crystal; space group; case; method; result
monoclinic In3GaSe4; Pm; -; SevenNet-0+D3(BJ) (machine-learned potential); "Voigt–Reuss–Hill shear modulus 12.99 GPa; E_VRH 34.33 GPa"
monoclinic In4TeSeS2; Cm; 2D sheet, layer number N = 1; PET-OMAD-S+D3(BJ) (machine-learned potential); cleavage energy 0.46 J/m²